{"formula": "Ca5Co2Sc2O12", "sg": "#5", "xc": "r2SCAN+U", "remark": "the magnetic order is undecided", "largest atomic magnetic moment [μ_B]": 1.02, "magnetic polarization J [T]": 0.00, "ferromagnetic stabilization energy relative to the lowest competing magnetic order [meV per magnetic atom]": 0.0}
{"formula": "Rb3CuO2F2", "sg": "#51", "xc": "HSE06", "theoretical band gap [eV]": 3.08}
{"formula": "CsInSb2As2", "sg": "#20", "case": "temperature: 600, bands: hse06, carriers: electrons, doping: 19", "xc": "r2SCAN's bands fitted to HSE06's (with spin-orbit coupling)", "input bandgap (HSE06+SOC) [eV]": 1.50}
{"formula": "LaTe2S", "sg": "#141", "xc": "r2SCAN+rVV10", "shear elastic modulus [GPa]": 26, "E [GPa]": 65}